First-principles data

- Ba3O9Ta2Zn (P-3m1, trigonal): HSE06 heat of formation -2.92 eV/atom
- F6IrLi (R-3, rhombohedral): GGA-PBE heat of formation -1.91 eV/atom
- K3MnO4 (I-42m, tetragonal): r²SCAN heat of formation -1.83 eV/atom
- FeMnO3 (C2, monoclinic): PBE+U heat of formation -1.75 eV/atom
- rock-salt NZr (Fm-3m, cubic): HSE06 heat of formation -1.85 eV/atom [experimental value: formation enthalpy -87 kcal/mol (298 K)]
- AgNa2Se4Ta (P-42m, tetragonal): r2SCAN+rVV10 heat of formation -0.85 eV/atom
- ZrPdAuZn (F-43m): GGA-PBE heat of formation -0.56 eV/atom
- LaPdSb (P6_3/mmc, hexagonal): r²SCAN heat of formation -1.26 eV/atom